First-principles data

Compound; Space group; System; Functional; Remark; Work function φ [eV]; observed
Li; -; (110) film, about 10 Å thick, with Pb for the outermost Li; PBEsol; -; 4.15; -
(001) CuAl2 surface; P2/m; 19.7 Å thick; LDA; -; 4.48; -
B2 PdAl; Pm-3m; (110) surface, 10.8 Å film; optB88-vdW; -; 4.73; -
(11-20) Ge3C surface; R3m; 7.2 Å thick; PBEsol; -; 4.33; -
(101) In2Ni surface; I4/mcm; 10.5 Å thick; PBE; -; 4.16; -
(10-10) epsilon-tantalum(III) nitride surface; P-62m; 12.1 Å thick; PBE; -; 4.39; TaN (phase not stated): work function 4.3 eV (film, approximate, gate metal)
Ge5SiAsP5; -; neutral Va_P defect (site 2 of 5) in a sheet, supercell size: 36 atoms; PBEsol; doubtful; 4.88; -
(100) GaPd2Sb surface; Pmn21; 7.5 Å thick; revPBE; -; 4.30; -
(100) ordered NiGe0.5Si0.5 surface; P21; 9.2 Å thick; PBEsol; -; 4.68; -
MoP; P-6m2; (11-20) surface, 11.4 Å film; RPBE; -; 4.46; -
CoAl3; Pm-3m; (111) surface, 8.7 Å film; PBEsol; -; 4.34; -
Zr2Si (dizirconium silicide); I4/mcm; (101)-oriented surface, 8.2 Å thick; RPBE; -; 3.17; -
(100) ordered Ga0.6Al0.4Sb surface; Imm2; 6.5 Å thick; PBEsol; doubtful; 4.73; -
Ga2Au; -; (111) thin film, thickness ≈ 14 Å, Sb substituted for the outermost Ga; PW91; -; 4.32; -
GaBi (gallium bismide); -; (110) thin film, thickness ≈ 11 Å, P substituted for the outermost Bi; PBEsol; -; 4.81; -
(0001) hcp metallic silver surface; P63/mmc; 4.7 Å thick; PBEsol; doubtful: the k-mesh, or the interpolation on it, may be too coarse; 4.61; Ag (phase not stated): work function 4.64 eV (one particular crystal face)